DFT results

MgCd4Zn3O8 (Pm) by SevenNet-l3i5 (machine-learned potential) => shear modulus (Hill average) 27.93 GPa, Young's modulus (Hill average) 77.21 GPa, Poisson's ratio (Hill average) 0.382
CdInAlO4 (R3m), Sn substituting for In, under +1.5% of biaxial strain in the (0001) plane (on the ordered crystal's own axes), 1 in 4 by PBEsol => lattice constant a 3.370 Å, lattice constant c 26.80 Å, mean distance from the doped site to its 6 nearest neighbours 2.128 Å, change in volume per atom 0.585 %
HgCdAsI (R3m), (112̄0)-oriented surface, 6.7 Å film by LDA => mean distance to the nearest neighbour 2.602 Å, distance between the film's outermost nuclei 5.041 Å, shortest distance between two atoms 2.516 Å
WNbS₂Te₂ (P6̄m2), neutral W-on-Te antisite defect (W_{Te}), 24-atom cell by rev-vdW-DF2 => mean outward shift of the defect site's first shell of neighbours -0.053 Å, largest shift of a host atom 0.070 Å
LiHg3 (P63/mmc), (0001) surface, 4.7 Å film by optB86b-vdW => work function 4.08 eV
Ag by PBEsol => lattice constant a 4.056 Å [experimental value: a = 4.07 Å]
YSn3 (Pm-3m), (111) surface, 5.3 Å film by r2SCAN+rVV10 (remark: doubtful: it includes the strain energy of another functional's geometry) => surface energy 0.65 J/m²
ordered Sn₀.₅Si₀.₅O₂ (Cmmm), N atom occupying an O lattice site (N_{O}) (4-fold site), 12.5% N by PBEsol => net spin moment of the cell 1 μB, largest spin moment on one atom 0.585 μB
AgCo (R3̄m) by PBEsol => volume 13.7 Å³ per atom
Co2GeSi (P21), (001) surface, 9.1 Å film by PBE => work function 4.49 eV
YInH6O6 (P-6) by PBEsol (remark: doubtful: the cell and its end members may not have kept one structure) => energy of mixing from YH3O3 and InH3O3 in the P63/m structure 20.31 meV/atom
Al₃PAs₂ (I4̄m2), (100)-oriented surface, 3.9 Å film by PET-OMat-S (machine-learned potential) => surface energy 0.61 J/m²
ordered Hf₀.₅Zr₀.₅O₂ (P2₁) by PBE => energy of formation -3.44 eV per atom
PdTiSi₂ (P2₁/m), (001)-oriented surface, 13.7 Å film by PET-OMat-S (machine-learned potential) => surface energy 1.68 J/m²
ordered Hf₀.₅Ti₀.₅SSe (Pm), neutral Se-on-S antisite defect (Se_{S}) (next to 2 Hf and 1 Ti), 24-atom cell, from the pure elements by LDA (remark: doubtful: it includes the strain energy of another functional's geometry) => defect formation energy 0.61 eV
MnNaO₂ (P2/c), Cd atom occupying a Na lattice site (Cd_{Na}), 1 in 8 by PBE => substitution energy 2.87 eV